Simulation summary

compound & functional & remark & step attachment energy at the ascending step edge, relative to the terrace (negative if bound to the step) [eV] \\
\hline
single Ir adatom at a B-type step on Ir(111) with 50% Sb in the edge row, at every other site & RPBE & the adatom is metastable, as it's lower once it enters or rearranges the surface; the added element's arrangement is assumed & -0.753 \\
single copper adatom at an A-type step, with its square microfacet, on Al(111) & r2SCAN+rVV10 & - & -1.051 \\
single Ru adatom at a B step (with a triangular microfacet) of Ru(0001), with Zn in every third edge site & RPBE & functionals disagree on its spin; the added element's arrangement is assumed & -0.404 \\
a single Mo adatom at an A step (with a square microfacet) of Cu(111) & RPBE & the adatom is metastable, as it's lower once it enters or rearranges the surface & -0.715 \\
individual Ir adatom at the Rh(111) B-step with triangular microfacets & RPBE & the adatom is metastable, as it's lower once it enters or rearranges the surface & -1.007 \\
single Mo adatom at an Zn-substituted close-packed step of Mo(110), with every second edge atom replaced by Zn & DFT-PBEsol & the adatom is metastable, as it's lower once it enters or rearranges the surface; the added element's arrangement is assumed & -0.684 \\
Pt/Pt(111), single adatom at a B-type step & r2SCAN+rVV10 & the slab's magnetism may be an artefact & -0.940 \\
single Mo adatom at a close-packed step of fcc Co(100) & RPBE & the adatom is metastable, as it's lower once it enters or rearranges the surface & -0.388 \\
W self-adatom at a close-packed step on W(110) & DFT-PBEsol & - & -0.618 \\